Calculated properties

Formula, Case, Functional, Remark, 2D density of Ti(film)···O(electrode) close contacts [per nm²], Shortest Ti(film)–O(electrode) distance [Å], Mean interfacial bond length between film Ti and electrode O [Å], 2D density of O(film)···Sr(electrode) close contacts [per nm²], Shortest O(film)–Sr(electrode) distance [Å], Mean interfacial bond length between film O and electrode Sr [Å]
short-circuited capacitor of tetragonal P4mm PbTiO3 (001) between a SrO-terminated SrRuO3(001) bottom electrode and an Ir(001) top electrode, "17 cation planes thick, ending in TiO2, cubic perovskite SrRuO3 and fcc Ir strained to fit the film, abrupt single-domain model, polarized away from the top interface, reached by spontaneous reversal from the opposite polarity, at the interface that the polarization points toward", r²SCAN+rVV10, not checked against measurements; the film reconstructed here, 6.6, 1.80, 1.80, 26.6, 3.00, 3.00